Simulation summary

compound  space group  system  method  remark  result
m-ZrO<sub>2</sub>(001), clean surface  -  etch step CH2F2(g) → CH2F (on 1 O and 1 Zr) + F (on 2 Zr), with the surface's Zr-O parted (CH2F2 breaking its C-F bond), 1.07 nm^2 surface supercell  r²SCAN+rVV10  the surface is metastable, as it has a lower form  fluorine-carbon distance in the transition-state geometry, for the bond that breaks 2.12 Å; lower bound on ν‡, the imaginary frequency at the saddle point 373 cm⁻¹
3C-SiC  F-43m  C on Si's site next to C on Si's site, 3C polytype, charge +1, spin 1/2, about Cs symmetry, nucleus: Si with 4 C at 1.87 to 1.90 Å, 1.9 Å from the atom with the most spin, mean of 2 alike  PBEsol on HSE06 geometries  the isotropic part lacks core polarization  isotropic hyperfine constant a(²⁹Si) 23.2 MHz; anisotropic ²⁹Si hyperfine constant b (A∥ = a + 2b) 0.38 MHz
O interstitial adjacent to the Ga-terminated GaAs(001)/Al<sub>2</sub>O<sub>3</sub> interface  -  1.0 Å into the amorphous Al2O3 from interface 2, the lower cation-terminated (001) face of GaAs against Al2O3, bonded to 1 Al + 2 Ga at charge +2, bonded to 1 Al + 2 Ga at charge -2, Fermi level at the VBM of GaAs, against O2 molecules  r²SCAN  one site in one model; includes a wider rearrangement of the stack; the defect moves or rebonds away from this site; not converged with the cell's size; not checked against measurements  formation energy (q = 0) -1.95 eV
RuAl bicrystal (CsCl structure type) with Ru atoms replaced by P at its Σ9 (221)[1-10] symmetric tilt boundary  -  solute coverage 1.25 atoms/nm²  r²SCAN  -  shortest phosphorus-ruthenium distance 2.31 Å; shortest phosphorus-aluminum distance 2.38 Å; net atomic charge of the P solute from Bader analysis -0.85 e; extra boundary-normal displacement of the grains compared with the clean boundary (positive = expansion) 0.02 Å